clean TiN (100) facet, MoO2Cl2 adsorbed on a full inhibitor layer of hexamethyldisilazane (bound by SiMe3(NHSiMe3) → Si2C6H18N* + ½ H2; 1.7 per nm²), less one molecule per cell,, 1.78 nm² cell; r2SCAN+rVV10 (remark: its electronic state is in doubt); minimum interatomic distance between Mo of the adsorbed molecule and N of the substrate surface: 2.04 Å; minimum interatomic distance between O of the adsorbed molecule and Ti of the substrate surface: 1.92 Å; h(Mo) of the precursor above the uppermost heavy atom of the unperturbed layer: -3.1 Å; net charge of the adsorbed molecule by Bader charge analysis: -1.67 e